Relaxed structures from a DFT study of a P vacancy near the interface of Al2O3 on In-terminated InP(001)

They can include metastable forms and reference structures, such as a clean host or a free molecule. Learned potentials proposed many of the starting structures, and made any amorphous part.

A periodic cell (Al58H2In56O98P47, net moment 1 μB), relaxed in HSE06:
261
Lattice="11.8136 0 0 0 11.8136 0 0.3338 0.4991 31.6408" pbc="T T T"
In 6.433 5.705 0.019
In 0.52 0.121 0.077
O 7.876 10.806 0.114
In 8.981 3.052 0.154
In 11.485 6.31 0.182
In 2.749 3.291 0.254
In 6.074 0.011 0.446
In 8.92 9.211 0.923
In 2.935 9.075 0.985
P 4.521 4.729 1.579
P 7.424 1.754 1.716
P 10.296 4.634 1.708
P 7.325 7.46 1.802
P 1.55 1.675 1.851
P 1.358 7.409 1.86
P 10.648 10.752 1.883
P 4.551 10.608 2.054
In 8.972 0.285 3.222
In 5.903 3.246 3.16
In 11.829 3.179 3.194
In 3.065 6.063 3.231
In 8.868 6.071 3.281
In 2.974 0.277 3.425
In 5.974 8.966 3.392
In 0.052 9.096 3.352
P 1.545 4.61 4.697
P 7.505 10.55 4.702
P 4.536 1.752 4.759
P 10.383 1.754 4.766
P 7.383 4.625 4.755
P 4.415 7.564 4.809
P 10.384 7.556 4.759
P 1.57 10.497 4.87
In 5.993 0.196 6.187
In 11.846 0.22 6.214
In 3.025 3.2 6.22
In 8.873 3.175 6.226
In 0.129 6.126 6.214
In 8.934 9.073 6.221
In 5.944 6.115 6.252
In 2.992 8.989 6.388
P 1.544 1.713 7.703
P 7.455 1.659 7.703
P 4.487 4.635 7.718
P 10.366 4.705 7.678
P 7.425 7.624 7.692
P 10.414 10.531 7.709
P 4.493 10.575 7.707
P 1.579 7.428 7.88
In 11.639 3.012 9.019
In 3.019 0.23 9.203
In 8.905 0.167 9.178
In 5.965 3.145 9.152
In 8.894 6.17 9.194
In 11.877 9.03 9.185
In 5.942 9.082 9.185
In 3.02 5.828 9.473
P 4.41 1.796 10.647
P 7.406 4.685 10.629
P 1.497 10.575 10.635
P 10.344 1.679 10.692
P 4.484 7.589 10.658
P 10.411 7.575 10.679
P 7.411 10.562 10.666
In 2.857 3.617 11.754
In 5.93 0.305 12.09
In 8.886 3.248 12.113
In 11.907 5.97 12.08
In 2.953 9.051 12.071
In 8.924 9.087 12.127
In 11.904 0.264 12.171
In 5.988 6.187 12.171
P 1.544 1.966 13.421
P 4.428 4.69 13.525
P 4.428 10.577 13.456
P 7.423 1.776 13.559
P 10.349 4.657 13.648
P 1.474 7.604 13.575
P 10.356 10.592 13.598
P 7.493 7.629 13.658
In 2.999 0.364 14.809
In 5.879 3.201 15.027
In 2.992 6.151 15.025
In 5.957 9.214 14.954
In 8.9 0.316 15.05
In 11.842 3.206 15.121
In 11.759 9.042 15.083
In 8.93 6.106 15.187
P 1.399 10.81 16.298
P 4.605 1.493 16.422
P 4.578 7.631 16.422
P 7.272 10.786 16.457
P 10.389 1.683 16.618
P 7.369 4.597 16.611
P 1.558 4.713 16.566
P 10.492 7.477 16.723
In 2.928 9.176 17.402
In 8.796 9.122 17.525
In 3.024 2.949 17.647
In 6.275 6.456 17.95
In 0.293 0.465 18.143
In 8.789 2.996 18.127
O 1.478 7.979 18.334
In 6.029 0.349 18.441
In 0.508 6.169 18.45
O 7.273 8.114 18.581
O 1.483 2.04 18.767
O 7.745 1.407 19.132
O 4.401 3.313 19.152
H 9.546 4.056 19.261
O 2.668 10.151 19.287
O 8.609 10.223 19.346
O 4.31 0.675 19.744
O 3.321 5.974 19.674
Al 1.307 9.004 19.737
O 5.619 10.25 19.803
O 0.658 4.59 19.9
O 6.016 5.828 19.949
Al 7.118 9.29 19.91
Al 4.549 4.815 20
O 11.42 9.35 20.006
O 11.493 11.796 20.058
Al 1.088 2.915 20.233
Al 10.079 10.645 20.315
Al 3.959 10.84 20.31
O 11.705 6.94 20.612
Al 4.348 2.225 20.738
Al 7.929 1.415 20.947
O 11.379 2.46 21.009
O 6.218 2.175 21.12
Al 3.036 6.791 21.149
O 2.244 8.323 21.088
O 2.559 2.921 21.224
O 9.493 0.439 21.325
Al 0.393 5.486 21.386
O 7.121 8.22 21.373
Al 6.156 6.703 21.525
Al 10.943 8.33 21.492
O 4.71 4.005 21.584
O 9.536 9.527 21.591
O 8.499 3.05 21.693
Al 11.34 0.783 21.776
O 3.147 10.641 21.974
Al 10.223 3.244 22.136
Al 6.661 3.663 22.12
O 2.056 5.632 22.133
O 4.496 6.887 22.133
O 7.271 11.957 22.137
O 4.242 1.157 22.334
O 10.876 4.879 22.397
O 1.202 0.893 22.542
O 6.877 5.429 22.541
Al 3.019 4.063 22.588
O 9.832 7.376 22.626
Al 2.129 9.245 22.617
Al 8.437 8.555 22.668
O 0.313 9.037 22.678
Al 5.917 1.063 22.806
Al 8.918 11.511 23.001
Al 2.818 12.125 22.986
O 10.815 11.447 23.185
O 10.929 2.297 23.458
O 6.459 2.663 23.567
Al 10.196 6.012 23.649
O 1.569 3.707 23.766
O 2.853 8.087 23.776
O 8.507 9.97 23.844
O 4.102 4.733 23.871
Al 0.981 2.024 23.95
Al 3.781 6.547 23.972
O 7.572 7.697 24.018
Al 11.736 10.208 23.968
O 8.783 1.096 24.159
Al 7.173 6.009 24.242
O 1.752 10.314 24.225
O 8.877 5.189 24.449
O 2.745 1.208 24.54
O 6.104 0.425 24.584
O 11.668 6.343 24.601
Al 7.281 1.727 24.792
Al 1.136 5.089 24.866
O 5.276 6.838 24.858
Al 10.233 1.644 25.113
Al 2.364 8.954 25.24
Al 8.142 8.953 25.282
O 12.018 1.42 25.416
Al 4.985 4.542 25.388
O 6.725 4.754 25.413
O 2.57 5.94 25.384
O 10.963 9.562 25.41
O 6.33 9.567 25.591
O 9.41 7.586 25.757
Al 8.457 4.131 25.906
Al 11.325 7.757 25.873
O 10.159 3.323 25.994
Al 3.65 1.385 26.059
O 4.562 2.955 26.133
Al 5.378 8.161 26.051
Al 6.049 11.245 26.061
O 7.779 2.492 26.236
O 1.21 8.306 26.376
O 3.696 8.741 26.353
O 9.693 0.469 26.505
O 1 4.279 26.453
O 4.54 11.816 26.746
O 8.563 9.723 26.887
Al 10.239 10.519 26.882
Al 0.716 0.973 26.998
O 4.462 5.315 27.01
Al 2.582 5.08 27.141
O 11.062 6.537 27.209
Al 9.298 6.645 27.239
O 12.029 11.174 27.246
O 2.357 1.427 27.308
Al 11.379 3.591 27.251
O 6.53 7.454 27.251
O 8.605 5.054 27.445
O 6.904 12.086 27.418
Al 8.39 1.295 27.599
Al 2.571 8.08 27.739
Al 4.775 3.638 27.892
O 11.515 1.995 28.054
O 1.901 6.422 28.108
Al 7.642 8.865 28.247
Al 5.523 6.321 28.264
O 3.037 3.785 28.367
O 10.794 9.425 28.423
O 4.131 7.543 28.533
Al 5.364 12.17 28.54
O 4.856 2.073 28.633
O 6.123 4.624 28.642
Al 12.063 6.134 28.565
O 6.078 9.679 28.639
O 8.82 7.477 28.661
O 8.523 2.687 28.754
O 11.662 4.429 28.83
O 1.981 9.524 28.847
Al 0.39 10.365 28.774
Al 3.039 1.915 28.938
Al 7.848 4.26 28.915
O 9.191 12.144 29.058
O 3.67 11.939 29.335
Al 10.652 1.22 29.427
Al 5.155 8.544 29.565
Al 9.992 8.403 29.676
O 8.467 9.55 29.749
O 11.464 7.108 29.825
O 6.08 7.075 29.947
O 11.78 11.705 29.91
Al 3.01 10.495 29.962
Al 8.023 11.208 29.994
O 6.427 12.031 30.035
O 1.72 2.137 30.151
Al 0.559 3.486 30.184
O 8.089 4.821 30.633
O 10.889 2.489 30.729
O 4.151 9.36 30.709
H 4.263 3.012 30.878
O 1.276 4.709 31.226
O 10.346 8.434 31.432
O 2.111 10.827 31.428

A periodic cell (Al58H2In56O98P47, net moment 1 μB), relaxed in HSE06:
261
Lattice="11.8136 0 0 0 11.8136 0 0.3338 0.4991 31.6408" pbc="T T T"
In 6.431 5.701 0.019
In 0.521 0.113 0.083
O 7.881 10.8 0.115
In 8.982 3.051 0.159
In 11.481 6.305 0.184
In 2.752 3.291 0.26
In 6.079 11.819 0.449
In 8.924 9.206 0.931
In 2.936 9.068 0.985
P 4.527 4.722 1.585
P 7.426 1.751 1.717
P 10.293 4.632 1.713
P 1.55 1.673 1.85
P 7.326 7.454 1.802
P 1.361 7.398 1.855
P 10.653 10.745 1.888
P 4.551 10.604 2.053
In 8.976 0.284 3.223
In 5.915 3.245 3.173
In 11.832 3.178 3.2
In 3.058 6.048 3.235
In 8.856 6.06 3.292
In 2.974 0.274 3.426
In 5.974 8.96 3.389
In 0.057 9.082 3.352
P 1.543 4.604 4.708
P 7.507 10.543 4.697
P 4.537 1.752 4.758
P 10.383 1.752 4.764
P 7.394 4.61 4.786
P 10.386 7.541 4.756
P 4.418 7.551 4.805
P 1.566 10.493 4.862
In 5.999 0.197 6.176
In 11.852 0.232 6.216
In 3.006 3.166 6.233
In 0.092 6.092 6.235
In 8.936 9.06 6.209
In 8.927 3.183 6.27
In 5.93 6.099 6.259
In 2.997 8.991 6.364
P 1.518 1.705 7.701
P 7.451 1.666 7.694
P 4.449 4.637 7.737
P 7.435 7.606 7.687
P 10.404 10.534 7.692
P 4.509 10.558 7.691
P 10.452 4.626 7.756
P 1.565 7.442 7.859
In 3.02 0.237 9.139
In 5.96 3.148 9.138
In 8.908 6.106 9.137
In 8.925 0.196 9.164
In 5.962 9.079 9.169
In 11.903 9.075 9.155
In 0.159 3.198 9.323
In 2.995 5.89 9.461
P 10.369 1.685 10.643
P 4.406 1.785 10.62
P 7.404 4.686 10.621
P 10.361 7.633 10.618
P 1.499 10.606 10.627
P 7.403 10.588 10.642
P 4.501 7.603 10.654
In 2.779 3.562 11.644
In 8.892 3.205 12.043
In 2.979 9.098 12.023
In 5.929 0.321 12.077
In 8.875 9.127 12.122
In 11.861 0.277 12.154
In 5.971 6.166 12.164
In 11.639 6.363 12.358
P 1.533 1.956 13.41
P 4.384 4.649 13.468
P 4.438 10.588 13.457
P 7.427 1.792 13.551
P 10.347 4.632 13.628
P 7.485 7.618 13.647
P 1.538 7.688 13.632
P 10.347 10.585 13.603
In 3.006 0.379 14.797
In 5.962 9.212 14.948
In 8.891 0.323 15.04
In 5.864 3.213 14.997
In 3.019 6.111 15.021
In 11.873 3.204 15.123
In 11.75 9.094 15.134
In 8.923 6.111 15.187
P 1.42 10.83 16.313
P 4.613 1.501 16.414
P 4.582 7.623 16.413
P 7.271 10.788 16.453
P 10.388 1.694 16.605
P 7.367 4.596 16.594
P 1.562 4.719 16.573
P 10.495 7.475 16.724
In 2.94 9.172 17.404
In 8.793 9.123 17.519
In 3.029 2.946 17.647
In 6.282 6.455 17.946
In 0.287 0.478 18.141
In 8.788 2.997 18.123
O 1.478 7.988 18.329
In 6.031 0.352 18.438
In 0.519 6.173 18.466
O 7.274 8.116 18.577
O 1.483 2.046 18.765
O 7.749 1.409 19.127
O 4.404 3.317 19.15
H 9.537 4.065 19.254
O 2.679 10.15 19.284
O 8.613 10.224 19.339
O 4.313 0.678 19.739
O 3.312 5.974 19.673
Al 1.314 9.012 19.736
O 5.625 10.253 19.801
O 0.658 4.588 19.903
O 6.012 5.832 19.942
Al 7.122 9.29 19.909
Al 4.545 4.817 20
O 11.426 9.351 20.006
O 11.494 11.799 20.052
Al 1.089 2.914 20.236
Al 10.081 10.645 20.313
Al 3.966 10.843 20.311
O 11.706 6.936 20.608
Al 4.353 2.227 20.737
Al 7.93 1.415 20.945
O 11.379 2.459 21.006
O 6.221 2.177 21.114
O 2.245 8.324 21.085
O 2.562 2.92 21.223
Al 3.034 6.79 21.152
O 9.494 0.436 21.322
Al 0.391 5.484 21.391
O 7.122 8.218 21.368
Al 6.156 6.701 21.523
Al 10.946 8.328 21.489
O 4.711 4.004 21.581
O 9.536 9.521 21.582
O 8.502 3.048 21.69
Al 11.34 0.784 21.778
O 3.15 10.64 21.971
Al 10.224 3.242 22.137
Al 6.662 3.66 22.12
O 2.056 5.63 22.134
O 4.496 6.883 22.129
O 7.272 11.955 22.131
O 4.245 1.154 22.329
O 10.874 4.878 22.398
O 1.205 0.892 22.538
O 6.877 5.427 22.537
Al 3.019 4.061 22.589
O 9.836 7.374 22.622
Al 2.131 9.245 22.617
Al 8.44 8.551 22.664
O 0.315 9.034 22.675
Al 5.918 1.058 22.807
Al 8.919 11.509 22.999
Al 2.82 12.124 22.984
O 10.817 11.442 23.179
O 10.931 2.291 23.454
O 6.461 2.658 23.564
Al 10.194 6.013 23.652
O 1.569 3.704 23.764
O 2.855 8.084 23.772
O 8.509 9.967 23.838
O 4.104 4.729 23.871
Al 0.982 2.02 23.95
Al 3.782 6.543 23.976
O 7.577 7.694 24.013
Al 11.737 10.205 23.967
O 8.785 1.093 24.155
Al 7.167 6.008 24.242
O 1.754 10.311 24.222
O 8.874 5.186 24.447
O 2.748 1.205 24.537
O 6.107 0.42 24.581
O 11.669 6.34 24.599
Al 7.282 1.722 24.791
Al 1.136 5.087 24.866
O 5.282 6.839 24.852
Al 10.233 1.641 25.115
Al 2.365 8.95 25.238
Al 8.144 8.95 25.278
O 12.019 1.413 25.413
Al 4.986 4.527 25.387
O 6.724 4.747 25.408
O 2.57 5.939 25.38
O 10.964 9.559 25.407
O 6.333 9.563 25.586
O 9.413 7.581 25.752
Al 8.458 4.128 25.905
Al 11.327 7.754 25.874
O 10.162 3.321 25.99
Al 3.65 1.377 26.06
O 4.565 2.945 26.132
Al 5.38 8.159 26.05
Al 6.05 11.24 26.061
O 7.782 2.489 26.233
O 3.697 8.736 26.35
O 1.211 8.303 26.373
O 9.693 0.465 26.502
O 1.002 4.274 26.451
O 4.54 11.808 26.743
O 8.565 9.719 26.883
Al 10.24 10.515 26.882
Al 0.716 0.969 26.999
O 4.463 5.308 27.003
Al 2.583 5.076 27.141
O 11.064 6.533 27.208
Al 9.299 6.642 27.238
O 6.532 7.447 27.245
O 12.029 11.17 27.245
O 2.357 1.421 27.308
Al 11.38 3.588 27.251
O 8.606 5.051 27.442
O 6.904 12.083 27.415
Al 8.391 1.291 27.599
Al 2.572 8.076 27.738
Al 4.776 3.631 27.892
O 11.512 1.99 28.05
O 1.901 6.418 28.105
Al 7.643 8.862 28.244
Al 5.526 6.316 28.261
O 3.038 3.78 28.363
O 10.794 9.421 28.42
O 4.133 7.537 28.527
Al 5.365 12.163 28.542
O 4.856 2.066 28.631
O 6.123 4.619 28.639
Al 12.063 6.131 28.566
O 6.075 9.672 28.629
O 8.521 2.683 28.75
O 8.82 7.475 28.658
O 11.665 4.425 28.829
O 1.982 9.519 28.844
Al 0.39 10.361 28.774
Al 3.039 1.909 28.939
Al 7.849 4.256 28.915
O 9.193 12.141 29.056
O 3.671 11.933 29.334
Al 10.655 1.217 29.428
Al 5.156 8.539 29.561
Al 9.991 8.4 29.675
O 8.466 9.548 29.743
O 11.462 7.104 29.824
O 6.081 7.07 29.942
O 11.782 11.701 29.91
Al 3.01 10.489 29.961
Al 8.028 11.206 29.997
O 6.43 12.024 30.035
O 1.717 2.131 30.146
Al 0.56 3.482 30.187
O 8.09 4.818 30.632
O 10.888 2.487 30.727
O 4.152 9.353 30.705
H 4.254 3.016 30.867
O 1.277 4.706 31.226
O 10.345 8.433 31.43
O 2.111 10.82 31.427
